Computed values

## an isolated pair of neutral N and Se atoms, lowest electronic state found, spin-unrestricted
scalar-relativistic r2SCAN results
S² expectation value at an internuclear distance of 0.4 Å: 3.75
S² expectation value at an internuclear distance of 0.45 Å: 3.75
S² expectation value at an internuclear distance of 0.5 Å: 3.75
S² expectation value at an internuclear distance of 0.6 Å: 3.75
S² expectation value at an internuclear distance of 0.7 Å: 3.75
S² expectation value at an internuclear distance of 0.8 Å: 0.76